Within GGA-PBEsol, Be1 Bi1 H1 Sr1 [#156] is found to have a refractive index by PBEsol's electronic permittivity of 3.41 and a lowest phonon that joins the band edges of 7.6 meV.